DFT results

Within DFT-HSE06, an atomically thin sheet of SnGeCr4Si2Se12 (remark: doubtful: it includes the strain energy of another functional's geometry) is found to have an enthalpy of mixing from the two-dimensional end members GeCr2SiSe6 and SnCr2SiSe6 of the same structure type of 1.409 meV atom⁻¹.